With r2SCAN+rVV10, we obtain for a surface Pd atom (bonded to 9 Pd, and to Cl of the adsorbate; 0.1 Å above the adsorbate-free surface's top heavy atom) beside reacted SiHCl3 (split into Cl3Si (on Pd) and H (on Pd)) on bare Pd(111) (coverage 0.95 per nm²) (remark: other products may be lower) a shortest bond length Pd-Pd of 2.76 Å, a longest bond length Pd-Pd of 2.83 Å and a bond length Pd-Cl (to the adsorbate) of 2.52 Å.